Simulation summary

MoNiAs (P-62m) by DFT-r2SCAN (remark: metallic, and in good metals electrons carry most of the heat) => electronic thermal conductivity by Wiedemann Franz at 300 K 6.8 W/(m K), bulk over shear modulus 2.73, longitudinal sound speed 5.92 km/s, transverse sound speed 2.94 km/s, mean sound speed 3.29 km/s, Debye temperature 413 K, minimum lattice thermal conductivity 1.2 W/(m K)
C<sub>9</sub>H<sub>12</sub>N<sub>4</sub>O (P2<sub>1</sub>) by r2SCAN+rVV10 => energy above hull 177 meV/atom, cohesive energy 4.74 eV/atom, density 1.40 g/cm³